[PBEsol] rhombohedral Hf2CGe in R3m, no. 160: stiffness matrix element C13 = 104.4 GPa, stiffness matrix element C33 = 291.7 GPa, stiffness matrix element C44 = 109.8 GPa, unscreened plasma energy averaged over polarisation directions = 5.271 eV, ħω_p,ab = 5.791 eV, c-axis Drude plasma frequency = 4.036 eV
[r²SCAN] trigonal Sr2CaO3 in P-3m1, no. 164: stiffness matrix element C13 = 59.45 GPa, stiffness matrix element C33 = 185.3 GPa, stiffness matrix element C44 = 69.55 GPa, VRH Poisson's ratio = 0.234, isotropic aggregate V_P = 6.425 km/s, transverse acoustic velocity v_T in polycrystalline form = 3.788 km/s
[PBEsol] rhombohedral Pb3Mg2S3Se2 in R3m, no. 160: stiffness matrix element C13 = 46.61 GPa, stiffness matrix element C33 = 99.09 GPa, stiffness matrix element C44 = 42.32 GPa, VRH Poisson's ratio = 0.283, isotropic aggregate V_P = 3.992 km/s, transverse acoustic velocity v_T in polycrystalline form = 2.197 km/s
[PBEsol] MgTaAu2 in P4/mmm: stiffness matrix element C13 = 121.5 GPa, stiffness matrix element C33 = 164.6 GPa, stiffness matrix element C44 = 86.67 GPa, unscreened plasma energy averaged over polarisation directions = 6.831 eV, ħω_p,ab = 7.466 eV, c-axis Drude plasma frequency = 5.340 eV
[PBEsol] tetragonal NiAgCu2 in P4mm, no. 99: stiffness matrix element C13 = 157.2 GPa, stiffness matrix element C33 = 172.8 GPa, stiffness matrix element C44 = 94.54 GPa, unscreened plasma energy averaged over polarisation directions = 5.865 eV, ħω_p,ab = 5.833 eV, c-axis Drude plasma frequency = 5.929 eV
[HSE06] HfTiNbGe in P4mm: stiffness matrix element C13 = 97.93 GPa, stiffness matrix element C33 = 218.4 GPa, stiffness matrix element C44 = 73.74 GPa, VRH Poisson's ratio = 0.341, isotropic aggregate V_P = 4.736 km/s, transverse acoustic velocity v_T in polycrystalline form = 2.325 km/s
[SG4] BaPdO3 in P6322: stiffness matrix element C13 = 60.58 GPa, stiffness matrix element C33 = 230.1 GPa, stiffness matrix element C44 = 36.66 GPa, VRH Poisson's ratio = 0.332, isotropic aggregate V_P = 4.824 km/s, transverse acoustic velocity v_T in polycrystalline form = 2.421 km/s
[vdW-DF3-opt2] trigonal SrCd2F6 in P-31m, no. 162: stiffness matrix element C13 = 51.68 GPa, stiffness matrix element C33 = 50.94 GPa, stiffness matrix element C44 = 30.10 GPa, VRH Poisson's ratio = 0.356, isotropic aggregate V_P = 4.170 km/s, transverse acoustic velocity v_T in polycrystalline form = 1.974 km/s
[PBEsol] Pt3Ni2Ag in P4/mmm: stiffness matrix element C13 = 185.3 GPa, stiffness matrix element C33 = 273.1 GPa, stiffness matrix element C44 = 95.20 GPa, maximum local spin moment = 0.712 μB, VRH Poisson's ratio = 0.341, isotropic aggregate V_P = 4.522 km/s
[GAM] tetragonal Ba2Mg2P2O in I4/mmm, no. 139: stiffness matrix element C13 = 14.54 GPa, stiffness matrix element C33 = 36.72 GPa, stiffness matrix element C44 = 22.11 GPa, VRH Poisson's ratio = 0.174, isotropic aggregate V_P = 4.258 km/s, transverse acoustic velocity v_T in polycrystalline form = 2.674 km/s
[PBEsol] tetragonal Ti2ZnSn in P4/mmm, no. 123: stiffness matrix element C13 = 94.11 GPa, stiffness matrix element C33 = 181.1 GPa, stiffness matrix element C44 = 104.2 GPa, VRH Poisson's ratio = 0.263, isotropic aggregate V_P = 5.492 km/s, transverse acoustic velocity v_T in polycrystalline form = 3.117 km/s
[PBEsol] tetragonal Al2GeTe in I-42d, no. 122: stiffness matrix element C13 = 40.25 GPa, stiffness matrix element C33 = 82.48 GPa, stiffness matrix element C44 = 36.50 GPa, VRH Poisson's ratio = 0.273, isotropic aggregate V_P = 4.815 km/s, transverse acoustic velocity v_T in polycrystalline form = 2.689 km/s